Compound	Symmetry	System	Theory	Remark	Result
LiNi₄O₅	I4/m, #87	-	r2SCAN	-	E_p,mid/E_p,max of the three principal plasma energies 0.14; α_sol (flat surface) 65 %; daylight transmittance at a film thickness of 10 nm 69 %; localised surface plasmon Q factor (−ε_1/ε_2) for 633 nm light 0.00; reflectance R at λ = 633 nm 16 %; mean interband contribution to Im ε between 800 and 2500 nm 7.4
wurtzite-stannite Cu2ZnGeS4	Pmn21	-	r2SCANh	without LO-TO splitting	highest phonon wavenumber at q = 0 (without LO–TO splitting) 398 1/cm
Cs₂SrP₂O₇ (1 0 0)	C2/c, #15	-	r2SCAN+rVV10	perhaps lowered by a distortion	surface energy per unit area 0.75 J/m²
FeCo₅ (1 3 1)	Cmmm, #65	-	r2SCAN	-	WF 5.06 eV
MgZr₃	Pm-3n, #223	-	r2SCAN	-	phonon-limited resistivity at 300 K along the most conductive direction (r2SCAN, with any spin-orbit correction) 80.22 uOhm cm
chromium(III) tantalate	I4₁md, #109	-	r2SCAN+U with the gap of HSE06, with independent particles	-	k (film, λ = 248 nm) 0.34; n_film(248 nm) 2.77
ordered AlAs₀.₅P₀.₅	P-4m2, #115	elements: As and P	HSE06	-	ΔE for the lowest-energy As↔P site swap -0.03 eV
HfZrTaW3	R3m	-	r2SCAN	-	ΔE_f -0.13 eV per atom
Cu₂CdGeTe₃Se	Cm, #8	-	r2SCAN	-	ΔE_f -0.27 eV per atom
Mg₂Sn₃O₈	P6₃mc, #186	-	r2SCAN+U	-	incompressibility 132 GPa
La₄HgTe₃	Cmmm, #65	-	r2SCAN with the coupling to phonons	-	r2SCAN Sommerfeld coefficient 9.29 mJ/(mol K²)
Bi₂W₃O₁₂	P2₁/c, #14	-	HSE06	-	ΔE_f -1.85 eV per atom